Calculations on TaI5(ads) → TaI4(ads) + I(ads) on TaSi2(10-12) (Si termination, Si precoverage 11.8 nm⁻²) (1.53 nm² cell) with harmonic transition-state theory on rev-vdW-DF2 (remark: this method missed its lab check on clean surfaces' barriers; an adsorbed state may be short-lived; the saddle has no imaginary mode on a rigid slab; may be too fast, as any rise to the separated fragments isn't counted) yield a 200 °C forward rate constant, log10(k/s⁻¹) of 11.9, a 300 °C forward rate constant, log10(k/s⁻¹) of 12.0 and a 400 °C forward rate constant, log10(k/s⁻¹) of 12.1.
With RPBE, we obtain for an adsorbed Bi monomer at a type-B step (triangular microfacet) on Rh(111) (remark: the same calculation in r2SCAN+rVV10 missed its lab check on metal adatoms) an energy change on adsorbing a free atom at the step's foot (negative if bound) of -4.155 eV.
Calculations on the intermediate in the aqueous cleavage of the Sn-O bond of Sn(OH)3-OIn(OH)2(H2O) (a cluster model of an oxide of In, Ga, Zn or Sn, such as IGZO or ITO) by HCl (3 further explicit waters, etchant at 1 mol/L, its parts already together, a path on which the metal first binds the new group; at this point: with the bond whole and a new group other than water on the metal) with ωB97M-V/SMD//B3LYP-D4 yield a Wiberg bond order (WBO) of the tin–oxygen bond to the leaving group of 0.38 and a Wiberg index of the Sn–Cl bond just formed of 0.54.
Calculations on Na_Al in corundum (Al2O3) (net spin 1 μB at charge -1 and 0 μB at charge -2) with r2SCAN + one-dimensional multiphonon theory with HSE06 coupling (remark: less sure for a partly filled level; from an extrapolated curve; near or past the s-wave limit, so it only shows fast capture; such values missed their lab check badly, and real capture can be far faster) yield a σ_p (direct multiphonon, 300 K, q = -2) of 6.3e-14 cm².